Computed values

r2SCAN meta-GGA run on Ni4Co3Fe (No. 71), (100) in-plane biaxial strain of -0.8% finished: density of states within about 0.2 eV of the Fermi level = 0.783 states/eV per atom, spin polarisation near the Fermi level = -65.82 %, largest spin moment on one atom = 2.926 μB, energy relative to the unstrained cell = 1.078 meV/atom, mean in-plane stress, positive in tension = -1.936 GPa
TM run on Mg4Sb2N (I4/mmm) finished: volume = 19 Å³ per atom
DFT (PBEsol) run on MgRb2Cl2Br2 (No. 139) finished: theoretical band gap = 4.3 eV
DFT (PBEsol) run on GaFeCr2N (No. 123) finished: elastic constant C13 = 131.1 GPa, elastic constant C33 = 451.9 GPa, elastic constant C44 = 116.4 GPa, largest spin moment on one atom = 1.265 μB, magnetocrystalline anisotropy (positive for an easy axis) = 0.009 meV/atom, orbital moment of the most magnetic element = 0.061 μB
HSE06+D3 run on C5H4F2OS2 (No. 15), (100) in-plane biaxial strain of +1% finished: longest distance from H to its first shell of neighbours = 1.091 Å
HSE06 hybrid DFT run on Ni4LaSb2 (No. 166) finished: formation energy = -0.5 eV per atom
optB88-vdW run on orthorhombic SnAg3 finished: formation energy = 0.0 eV per atom; vs measured: formation enthalpy -0.0433 eV/atom (ε, 298 K, nominal composition Ag0.744Sn0.256, tin solution calorimetry)
vdW-DF-C09 run on ordered CdPb2I5.5Br0.5 (No. 6), same cell size and shape as Sr2Pb4I11Br finished: theoretical band gap = 1.8 eV